* niobium dioxychloride [P4/n, No. 85]: r2SCAN shear modulus 12 GPa, Young's modulus 33 GPa
* MoS [P63/m], neutral S vacancy, S-rich: r2SCAN+D4 formation energy 2.8 eV
* ilmenite nickel titanium trioxide [R-3, No. 148], (01-12) facet, on: cation: r2SCAN+U adsorption energy of NH3 on a metal or metalloid ion -1.37 eV
* LiZn5Ti12O30 [Amm2], (010) surface, slab: large: r2SCAN adsorption energy of F by r2SCAN 1.40 eV
* Ra2Ba2O(O2)3 [P4/nmm, No. 129], (001) facet: HSE06, as a correction to r2SCAN (remark: about 0.9 eV less on a face of like energy) ionisation energy by HSE06 at the most stable face 4.50 eV, electron affinity by HSE06 1.39 eV
* strontium orthoborate [R-3c, No. 167]: r2SCAN+U, at the excited state's structure depth of Ce³⁺'s 5d level below the conduction band 1.17 eV
* Y5Ir4Ge10 [P4/mbm, No. 127]: r2SCAN formation energy -0.8 eV per atom
* La2LuGa4AlO12 [Ibca, No. 73]: HSE06 calculated least direct gap 5.24 eV, calculated band gap with spin-orbit coupling 5.22 eV
* CsPS4 [C222_1, No. 20]: derived from HSE06, and from the study of self-trapping (r2SCAN+rVV10, with the carrier's self-interaction removed), with any spin-orbit correction calculated band gap, with any spin-orbit shift, less the depth of the self-trapped hole's level 2.73 eV
* GaAlS3 [P31c, No. 159]: r2SCAN density 3.07 g/cm³, energy above competing phases 19 meV/atom, cohesive energy 4.08 eV/atom
* Zn15GeSe16 [I-43m, No. 217]: HSE06 formation energy -0.8 eV per atom
* AuInO2 [P6_3/mmc, No. 194]: r2SCAN volume 15 Å³ per atom
* Dy31SbO48 [R3]: HSE06 (remark: 4f levels left out) calculated band gap with spin-orbit coupling 3.85 eV
* AgAsO2F2 [Cmmm, No. 65]: HSE06 calculated band gap 1.7 eV
* TlPt3O4 [Fm-3m, No. 225]: r2SCAN density 12.48 g/cm³, energy above competing phases -32 meV/atom, cohesive energy 4.49 eV/atom
* Th3C4As [I222, No. 23]: r2SCAN+rVV10 calculated band gap 0.0 eV
* Pt2SeS [P-4m2]: the study of doping limits (r2SCAN, against HSE06's band edges) n-type doping limit below the conduction-band bottom -0.26 eV, p-type doping limit above the valence-band top -0.52 eV
* LiYSnWO6 [P2_1, No. 4]: r2SCAN formation energy -2.5 eV per atom
* SmNb3O9 [Pna2_1, No. 33], (110) facet: r2SCAN surface energy 1.2 J/m²
* Sn2OF2 [C2/m, No. 12]: r2SCAN+rVV10 density 5.37 g/cm³, energy above competing phases 15 meV/atom, cohesive energy 4.35 eV/atom [observed: density = 5.11 g/cm³ (single crystal, measured density)]
* ordered Mg4.5Zn1.5As2Te3 [P3m1, No. 156], (10-10) facet: r2SCAN+rVV10 surface energy 0.7 J/m²
* LaInTe [P4/nmm, No. 129]: r2SCAN+rVV10 formation energy -1.2 eV per atom
* Ca3YbS4 [Pmmm]: r2SCAN volume 23 Å³ per atom
* Ni27MnO28 [C2/m]: r2SCAN+U formation energy -1.3 eV per atom